{"compound": "TaTe4(100) grown on MgO(100)", "method": "r2SCAN+rVV10", "shortest distance across [Å]": 3.13, "interface dipole [eV]": 0.0584}